Formula, Space group, System, Method, Remark, Result
MgCuSn, F-43m, "averaged over orientations, single crystal with fully diffuse surfaces", RPBE + a Boltzmann size-effect model, not checked against measurements; its bulk resistivity comes from a calculation that missed its lab check, thin-film resistivity at 295 K and 5 nm thickness 16.8 μΩ cm; thin-film resistivity at 295 K and 10 nm thickness 12.0 μΩ cm; thin-film resistivity at 295 K and 20 nm thickness 9.38 μΩ cm; thin-film resistivity at 295 K and 50 nm thickness 7.71 μΩ cm
monoclinic HfO2, P21/c, "arsenic-on-hafnium substitution, charge -2, spin 1/2, about C1 symmetry, nucleus: O with 1 As at 1.86 Å and 2 Hf at 2.02 to 2.16 Å, 1.86 Å from the atom with the most spin", r2SCAN on HSE06 geometries, this charge is never the stable one; in a test radical the isotropic part was over 25% off the all-electron value, a_iso(¹⁷O) -16.7 MHz; ¹⁷O axial hyperfine parameter b with A∥ = a + 2b -8.56 MHz
substrate-free 1L-InSe with one adsorbed N atom, -, -, HSE06, the same atoms are lower as another defect; not checked against measurements, "formation energy for charge state q = 0, with N2 gas as the source 3.90 eV"
gas-phase dissociative ionization e⁻ + AsH(OMe) → AsH⁺ + OCH3 + 2 e⁻, -, -, CCSD(T)//ωB97X-D3(BJ), not checked against measurements, thermochemical reaction threshold ΔE(0 K) 12.34 eV
the gas-phase dissociative ionization e⁻ + InCl2(SMe) → InCl2 + SMe⁺ + 2 e⁻, -, -, r2SCAN-D4//ωB97X-D3(BJ), not checked against measurements, thermochemical reaction threshold ΔE(0 K) 11.73 eV
an O vacancy near the interface of amorphous HfO2 on amorphous InGaZnO4, -, "4.0 Å into the amorphous InGaZnO4 from interface 1, at a site bonded to 3 Ga", HSE06, one site in one model; a metastable level; the glass itself may hold the carrier; not converged with the cell's size; this method missed its lab check; includes rebonding, "charge transition level above the a-InGaZnO4 VBM for +1 → 0, at the fixed geometry of the initial charge state 3.36 eV; lattice relaxation energy following the vertical +1 → 0 transition 1.31 eV; charge transition level above the a-InGaZnO4 VBM for 0 → +1, at the fixed geometry of the initial charge state 0.91 eV; lattice relaxation energy following the vertical 0 → +1 transition 1.14 eV; mass-weighted structural difference between the equilibrium geometries in charge states +1 and 0 14.1 amu^½ Å"
reaction CH3CHC(O)CHCCHC* + O* → CH2CHC(O)CHCCHC* + OH* on the Ru(0001) surface, -, -, rev-vdW-DF2, -, "d_TS(C-H), breaking bond 1.42 Å; H-O separation at the saddle point for the nascent bond 1.27 Å; rigid-slab imaginary frequency at the first-order saddle point, given as a positive number 1435 cm^-1; transition-state net Bader charge of the adsorbate -1.99 e; ΔE_ZPE‡ for the forward reaction -0.15 eV"
β-MoSi2, -, "interstitial aluminum, under the most favourable growth conditions for the dopant, Δμ_Al = -0.06 eV relative to the elemental phase", r2SCAN with HSE06 band edges + a hydrogenic model with r2SCAN's band mass, an unsure finite-size correction; a lower state may be missing; not checked against measurements, formation energy in the 0 charge state with the Fermi level at the valence band maximum 6.97 eV
alpha-quartz SiO2, P3221, "pair made of a silicon vacancy and interstitial lithium, charge -2, spin 1/2, about C1 symmetry, nucleus: O with 2 Si at 1.60 to 1.65 Å, 4.83 Å from the atom with the most spin", HSE06, "HSE06, which gave the structure, may spread the hole too far", a_iso(¹⁷O) -3.83 MHz; ¹⁷O axial hyperfine parameter b with A∥ = a + 2b -2.02 MHz; e²qQ/h for ¹⁷O -5.60 MHz; asymmetry parameter η 0.15; atomic spin population (Voronoi partitioning) 0.010 electrons; integrated s spin density inside the atomic PAW sphere 0.001 electrons
amorphous InGaZnO4 with a low mass density of 5.53 g cm⁻³, -, "O atom (bonded to 1 In, 1 Ga and 1 Zn; to 2 In, 1 Ga and 1 Zn without the defect; 2.19 Å from the defect) at an O vacancy holding one H (charge +1; as H on metal; the missing O was bonded to 2 In and 1 Ga; nearest metals In at 2.1 Å, In at 2.2 Å, Ga at 2.9 Å, Zn at 3.8 Å and Zn at 4.1 Å)", r²SCAN, such values missed their lab check; a learned potential made the glass, ¹⁷O NMR quadrupolar coupling parameter C_Q 4.40 MHz; electric field gradient asymmetry parameter 0.79
wurtzite CdSe, -, interstitial titanium, DD-RSH-CAM, this charge state isn't settled, "closest titanium–selenium distance, charge state +3 2.61 Å; closest titanium–selenium distance, charge state +2 2.84 Å"
scission of surface-bound CH3CH(CH3)NC(CH3)NC(CH)CH3 into surface-bound CH3CH(CH3)NCCH3 and CH3C(CH)N on the Al/Ni termination of NiAl(110), -, -, rev-vdW-DF2, -, "d_TS(N-C), breaking bond 1.90 Å; rigid-slab imaginary frequency at the first-order saddle point, given as a positive number 416 cm^-1; transition-state net Bader charge of the adsorbate -2.22 e; ΔE_ZPE‡ for the forward reaction -0.10 eV"
amorphous In-Ga-O with In:Ga = 3:1, -, "H atom (neighbours Ga at 1.55 Å (which has 4 O); nearest O at 2.53 and 2.54 Å; H at 2.02 Å) at an O vacancy holding two H (charge 0; as two H on metals; the missing O was bonded to 1 In and 2 Ga; nearest metals Ga at 1.9 Å, Ga at 2.0 Å, In at 2.3 Å, In at 3.2 Å and Ga at 3.2 Å)", r²SCAN, "such values missed their lab check, which had only other elements; a learned potential made the glass", ²H quadrupolar coupling constant (C_Q) 0.076 MHz; electric field gradient asymmetry parameter 0.09
the gas-phase ion-pair formation e⁻ + SiF3(NH3) → SiF3⁻ + NH3⁺ + e⁻, -, -, ωB97M-V//ωB97X-D3(BJ), not checked against measurements, thermochemical reaction threshold ΔE(0 K) 8.03 eV
"copper (111) surface, bare before adsorption, with 27.3 × 10¹⁴ O atoms/cm² adsorbed", -, "reaction O(g) → O(surface), in-plane supercell area: 0.66 nm2", RPBE//r2SCAN+rVV10, "r2SCAN+rVV10 missed its lab check; a rebuilt layer, which a real surface needn't reach", "coverage-averaged reaction energy, 0 → this coverage -3.77 eV"
the gas-phase dissociative ionization e⁻ + Mo(OMe)4 → Mo(OMe)3 + OCH3⁺ (rearranged) + 2 e⁻, -, -, ωB97M-V//ωB97X-D3(BJ), not checked against measurements; a ground state's spin is unsure, thermochemical reaction threshold ΔE(0 K) 10.32 eV
surface reaction WO2I2_ads → WO2I_ads + I_ads on single-crystal W(110), -, -, RPBE//rev-vdW-DF2, this method puts whole depositions too far uphill, reaction energy with each species adsorbed separately 0.01 eV
H2O on (131)-oriented C54 TiSi2 with a mixed Si/Ti terminating layer (crystal axes chosen so that a < b < c), -, -, rev-vdW-DF2, this method missed its lab check, adsorption energy (negative values indicate binding) -1.12 eV
the gas-phase dissociative electron attachment e⁻ + BCl2(acac) → BCl(acac) + Cl⁻, -, acac: acetylacetonato, ωB97M-V//ωB97X-D3(BJ), not checked against measurements, thermochemical reaction threshold ΔE(0 K) -0.21 eV
amorphous Ga-Zn oxide (Ga:Zn = 5:1), -, "O atom (neighbours Ga at 1.81 Å (which has 3 O), Ga at 1.88 Å (4 O), Ga at 1.97 Å (5 O); 1.94 Å from the defect) at an O vacancy (charge +1; the missing O was bonded to 3 Ga; nearest metals Ga at 1.7 Å, Ga at 1.7 Å, Ga at 1.9 Å, Ga at 3.2 Å and Zn at 3.3 Å)", LAK on r2SCAN geometries, a learned potential made the glass; this form is never the stable one in HSE06, local s spin magnetization inside the PAW sphere 0.005 electrons; p component of the local spin magnetization in the PAW sphere 0.081 electrons
β-Si3N4, P63/m, "pair made of a boron-on-silicon substitution and an oxygen-on-nitrogen substitution, lowest formation energy configuration for each q", r²SCAN, the pair may not be bound; its two charges lie on unlike sites or axes; not checked against measurements, "ε(0/2−) − E_v 4.48 eV; ∂(ε(0/-2) − E_VBM)/∂P 0 meV/GPa; d(E_C − E_T)/dp, 0/-2 level 15 meV/GPa"
polar o-Hf0.5Zr0.5O2 co-doped on the cation sublattice with Gd (6.25%) and Ta (6.25%), -, "fully relaxed, single Hf14Zr14Gd2Ta2O64 SQS", HSE06, not checked against measurements, "Hill bulk modulus, B_H 206 GPa; Hill average of the shear modulus, μ_H 108 GPa"
HBr/Mo(321) adsorption system, -, -, rev-vdW-DF2, this method missed its lab check on binding energies, adsorption free energy in the harmonic approximation at 200 °C and 10 Pa 0.46 eV; adsorption free energy in the harmonic approximation at 300 °C and 10 Pa 0.67 eV; adsorption free energy in the harmonic approximation at 400 °C and 10 Pa 0.88 eV
free pair of neutral germanium and bromine atoms, -, in the lowest electronic state located, scalar-relativistic r2SCAN, -, energy of the second-lowest electron configuration found relative to the lowest at r = 0.25 Å 0.51 eV; energy of the second-lowest electron configuration found relative to the lowest at r = 0.4 Å 0.71 eV; energy of the second-lowest electron configuration found relative to the lowest at r = 0.5 Å 0.70 eV; energy of the second-lowest electron configuration found relative to the lowest at r = 0.6 Å 0.60 eV; energy of the second-lowest electron configuration found relative to the lowest at r = 0.7 Å 0.54 eV
wurtzite GaN, P63mc, "Cu on Ga's site, charge 0, spin 1, about Cs symmetry, nucleus: Cu with 4 N at 1.96 to 1.99 Å, part of the defect and with the most spin", HSE06, "transition-metal guests' couplings missed their lab check; much of the isotropic part may be the PAW potential's error; the orbital term is left out, and may be large", ⁶³Cu principal hyperfine coupling constant (smallest in magnitude) -156 MHz; ⁶³Cu principal hyperfine coupling constant (intermediate in magnitude) -273 MHz; principal copper-63 hyperfine component of greatest magnitude -304 MHz; A_iso^core(⁶³Cu) -118 MHz
sapphire (Al2O3), -, "pair made of a carbon-on-aluminum substitution and a zinc-on-aluminum substitution, charge +2, C1 symmetry, local vibrational mode: the highest of 3, mainly a stretch of O-C", HSE06 at r2SCAN's lattice, "its lab check passed, but had no case like this", harmonic vibrational frequency 1480 cm^-1
Ir, Fm-3m, "free-standing 4 nm thick (111) film, 18 atomic layers, 300 K, current along [10-1], by projection on atomic spheres", r²SCAN, a lower magnetic state may have been missed, "G_layer/G_total (ballistic, layer 7 from the top) 5.3 %; G_layer/G_total (ballistic, layer 8 from the top) 5.2 %; G_layer/G_total (ballistic, layer 9 from the top) 5.5 %"
SiCl3OH* → SiCl2OH* + Cl* on the Si-terminated Mo3Si(110) surface, -, -, optB88-vdW//rev-vdW-DF2, not checked against measurements, reaction energy with each species adsorbed separately -0.87 eV
the reaction CH3N(CH3)CH2CH2NCH3* → CH3N(CH3)CH2CHNCH3* + H* on Ni/Si-terminated NiSi(111), -, -, harmonic transition-state theory on r2SCAN+rVV10//rev-vdW-DF2, the same calculation in rev-vdW-DF2 missed its lab check on barriers, "log10 k_f(200 °C) in s⁻¹ 2.1; log10 k_f(300 °C) in s⁻¹ 4.0; log10 k_f(400 °C) in s⁻¹ 5.4; log10 of the reverse rate constant in s⁻¹ at 300 °C, per site at unit coverages -1.7"
second transition state in the aqueous cleavage of the Si-Cl bond of SiH2(SiH3)-Cl (a cluster model of silicon after a halogen's etch) by acid hydrolysis with H3O⁺, -, "3 further explicit waters, etchant at 1 mol/L, associative path; at this point: Si-Cl breaks and H transfer", ωB97M-V/SMD//B3LYP-D4, -, Si-Cl WBO (bond to leaving group) 0.19; net atomic charge of the silicon centre from intrinsic atomic orbitals 0.76 e; intrinsic atomic orbital (IAO) charge of the departing chlorine -0.66 e
interstitial Al in a bond-switching model of normal-density amorphous SiO2, -, "q = +3, average of the lowest-energy sites of the cells", r²SCAN, the glass is a bond-switching model, Bader charge on the Al atom 2.60 e; net spin magnetization 0 μ_B
amorphous In-Ga-Zn-O (In:Ga:Zn = 1:3:2), -, "O atom (bonded to 2 Ga and 1 Zn; to 3 Ga and 1 Zn without the defect; 3.50 Å from the defect) at interstitial H (charge -1; as a hydroxyl; nearest metals Ga at 2.4 Å, Zn at 2.7 Å, Ga at 2.9 Å, In at 3.1 Å and In at 3.2 Å)", r²SCAN, "such values missed their lab check; a learned potential made the glass; metals trap two of the electrons, and in HSE06 such forms are almost never as stable as charge +1; includes a lasting rearrangement of the glass", ¹⁷O NMR quadrupolar coupling parameter C_Q 3.53 MHz; electric field gradient asymmetry parameter 0.81